Calculated properties

- MgO:Be (rock salt, 3 Be_Mg in 16 f.u.), lowest-energy config. found, stress σ = 0: HSE06 on r²SCAN+rVV10 geometries (remark: not checked against measurements) ΔE vs. 0.812 rocksalt MgO + 0.188 wurtzite BeO 225.6 meV per formula unit